Computed values

r2SCAN run on Cu (space group Fm-3m), cleavage through a sheet of Li on Cu sites in the (111) plane, 4.52 Li per nm² or 1 per 4 primitive cells of the plane, neutral cell, cut between atomic planes 2.06 Å apart finished: decohesion energy without relaxation at a separation of 2.2 Å beyond the equilibrium interplanar spacing = 2.720 J m-2, decohesion energy for complete rigid separation = 3.008 J m-2